First-principles data

crystal; space group; case; theory; computed band gap [eV]
SeO2; P42/mbc; -3% biaxial strain in the (001) plane; HSE06+D3(BJ); 5.09
Cs₂NaInBr₄; P2/m, no. 10; constrained to the Cs₂NaInI₄ lattice; HSE; 3.94
MgZn₃S₂Te₂; Amm2, no. 38; -; PBEsol+D3(BJ); 0.95
Sr₂AlAsO₆; Fm3̄m, no. 225; -1% strain applied along the [111] axis; TASK; 3.16